With r²SCAN on HSE06 geometries, we obtain for the N_Si–Zn_Si pair in diamond cubic Si (charge 0, spin 1/2, about Cs symmetry, nucleus: Si with 4 Si at 2.36 to 2.38 Å, 2.36 Å from the atom with the most spin, mean of 2 alike) (remark: the isotropic part lacks core polarization) an isotropic ²⁹Si hyperfine coupling a of -14.5 MHz and an axial ²⁹Si hyperfine coupling b (A∥ = a + 2b) of -5.29 MHz.